With HSE06@PBE, we obtain for a 2D sheet of Ge1 Se1 (on the lattice of GeS) a computed VBM–CBM gap of 0.41 eV.

With GW (G0W0@PBEsol), we obtain for 1T-SnSe2 (-1.5% uniaxial strain along [1-100]) a computed VBM–CBM gap of 0.66 eV. Experimentally, unstrained SnSe2 (P-3m1) has a band gap of 1.0 eV.

Calculations on Ba2 O9 Sr1 Ti3 (Cmm2, #35) (-2.4% biaxial strain in the (010) plane) with LDA yield a computed VBM–CBM gap of 1.66 eV.

With PBE+SOC, we obtain for CsKH2 (R-3m) a computed VBM–CBM gap of 2.47 eV.

Calculations on ordered MgTe0.75Se0.25 (P-43m, #215) with PBE0 yield a computed VBM–CBM gap of 3.65 eV.

Calculations on Ge1 S2 Sc2 Te2 (I-4m2, #119) with vdW-DF-cx yield a computed VBM–CBM gap of 0.00 eV.

Calculations on Pb2InNbO6 (Pmm2) (on the lattice of Pb2InVO6) with rev-vdW-DF2 yield a computed VBM–CBM gap of 2.14 eV.

With B3PW91, we obtain for WS2 (P63/mmc) (-2.4% uniaxial strain along [11-20]) a computed VBM–CBM gap of 1.87 eV. Experiment gives unstrained WS2 (P63/mmc) a band gap of 1.35 eV (indirect, bulk).

Calculations on Fe1 S4 Ta1 (P-6m2, #187) (+4.5% biaxial strain in the (0001) plane) with LDA yield a computed VBM–CBM gap of 0.00 eV.

Calculations on Cu2 Ge1 O6 Sn1 (R3, #146) with AM05+U yield a computed VBM–CBM gap of 0.00 eV.

With vdW-DF, we obtain for SnWSe4 (P2/m) a computed VBM–CBM gap of 0.00 eV.

With PBEsol, we obtain for a 2D sheet of Bi1 Sb1 Se3 a computed VBM–CBM gap of 0.51 eV.

Calculations on Pb1 Te2 Zn1 (P3m1, #156) with GLLB-SC yield a computed VBM–CBM gap of 0.59 eV.

Calculations on Cd3MnAs2I2 (P3m1) (-1% uniaxial strain along [1-100]) with PBEsol yield a computed VBM–CBM gap of 0.00 eV.

Calculations on BaSrHf2O6 (P4/mmm) (-0.8% biaxial strain in the (001) plane) with vdW-DF-cx yield a computed VBM–CBM gap of 3.58 eV.

Calculations on Ni3 Sb2 Sn2 (Cm, #8) (+1% biaxial strain in the (001) plane) with LDA yield a computed VBM–CBM gap of 0.00 eV.

Calculations on Al1 B1 N2 (P-6m2, #187) with HSEsol yield a computed VBM–CBM gap of 3.62 eV.

With PBE+D3(BJ), we obtain for Bi2 S3 Sb1 (P-3m1, #164) (at 1.5 GPa) a computed VBM–CBM gap of 0.00 eV.

With PBEsol+D3(BJ), we obtain for Ag1 Al2 Cu1 Se4 (I-4, #82) (+2% biaxial strain in the (001) plane, other dimensions held) a computed VBM–CBM gap of 0.71 eV.

Calculations on a 2D sheet of ordered NbSe0.5Te1.5 (+1.6% uniaxial strain along a shortest lattice vector) with r2SCAN yield a computed VBM–CBM gap of 0.00 eV.

With LDA, we obtain for GaBN2 (Pmm2) (at 4.5 GPa) a computed VBM–CBM gap of 2.07 eV.

With revPBE, we obtain for Tl6SiGeF14 (Cmmm) (at 6 GPa) a computed VBM–CBM gap of 3.42 eV.

With PBE+D3(BJ), we obtain for Mo1 S3 Se1 W1 (Cm, #8) (+0.75% biaxial strain in the (100) plane) a computed VBM–CBM gap of 0.73 eV.

Calculations on Pb2Si6C7Ge (P3m1) (-1.2% biaxial strain in the (0001) plane) with rev-vdW-DF2 yield a computed VBM–CBM gap of 0.00 eV.

With optB88-vdW, we obtain for Hg7 S1 Se1 Te5 (Cm, #8) (+1.5% biaxial strain in the (001) plane, other dimensions held) a computed VBM–CBM gap of 0.00 eV.

Calculations on Al2 Ga1 In1 N4 (P3m1, #156) (-1% biaxial strain in the (0001) plane) with HSEsol yield a computed VBM–CBM gap of 2.23 eV.

Calculations on BaCaTi2O6 (Pmm2) with revTPSS yield a computed VBM–CBM gap of 2.15 eV.

With GLLB-SC, we obtain for Ga2 In1 N4 Sc1 (P-42m, #111) (-2% uniaxial strain along [100]) a computed VBM–CBM gap of 3.10 eV.

With HSE06@PBE, we obtain for Hf1 O9 Si3 Sr1 (P-6c2, #188) a computed VBM–CBM gap of 6.59 eV.

Calculations on Si2 Ta1 Ti1 (P4/mmm, #123) with r2SCAN+rVV10 yield a computed VBM–CBM gap of 0.00 eV.

With HSEsol, we obtain for SiGe (Pmma) (-1% biaxial strain in the (100) plane) a computed VBM–CBM gap of 0.90 eV. When Si0.5Ge0.5 (alloy, amorphous) is measured, the optical gap is 1.45 eV (film, hydrogenated a-Si,Ge:H, about 50 at.% Ge, glow discharge, Tauc plot).

With PBE+D3(BJ), we obtain for Mg1 S1 (P63mc, #186) (+2% biaxial strain in the (0001) plane) a computed VBM–CBM gap of 3.29 eV.